| compound | space group | system | method | result | observed |
|---|---|---|---|---|---|
| AlKSbCl7 | Cc | - | PBE | calculated density 1.96 g/cm^3; energy above the lowest-energy combination of other phases 11 meV/atom; cohesive energy 3.15 eV per atom | - |
| Hg3Te2Br2 | I213 | - | PBE | calculated density 6.92 g/cm^3; energy above the lowest-energy combination of other phases -31 meV/atom; cohesive energy 1.51 eV per atom | density = 7.59 g/cm³ (cubic, calculated from X-ray cell) |
| AuTe2Cl | Cmcm | - | r2SCAN+rVV10 | calculated density 7.01 g/cm^3; energy above the lowest-energy combination of other phases 118 meV/atom; cohesive energy 2.76 eV per atom | - |
| Co3CeB2 | P6/mmm | spin polarisation off | r2SCAN | calculated density 8.65 g/cm^3; cohesive energy 5.47 eV per atom; DOS(EF) 0.42 per eV per atom | - |
| Al2Os3Ce | P-3m1 | - | r2SCAN | calculated density 13.42 g/cm^3; energy above the lowest-energy combination of other phases 233 meV/atom; cohesive energy 6.12 eV per atom; DOS(EF) 0.47 per eV per atom | - |
| (P3N3Br2Cl4)(Br2) | Cm | - | r2SCAN+D4 | calculated density 2.70 g/cm^3; energy above the lowest-energy combination of other phases 54 meV/atom | - |
| Sn2InKSe6 | P1 | - | r2SCAN+rVV10 | calculated density 4.64 g/cm^3; energy above the lowest-energy combination of other phases 27 meV/atom; cohesive energy 3.35 eV per atom | - |
| TaNa4O4Cl | C2/m | - | PBE | calculated density 4.06 g/cm^3; energy above the lowest-energy combination of other phases 60 meV/atom; cohesive energy 4.72 eV per atom | - |